Within HSE06-D3(BJ)//r2SCAN+rVV10, the reaction O-Al(iBu)2* + NH3 → O-Al(iBu)(NH2)* + isobutane (co-reactant's ligand exchange; following O-H* + Al(iBu)3 → O-Al(iBu)2* + isobutane; the grafted Al is bonded to one O and one OH of the surface) on hydroxylated α-cristobalite SiO<sub>2</sub>(101) (single silanols, 4.9 OH/nm²) (A<sub>cell</sub> = 1.63 nm²) (remark: not checked against measurements; includes a rearrangement of the surface) is found to have a binding energy of the reactant to the surface (negative if bound) of -1.19 eV.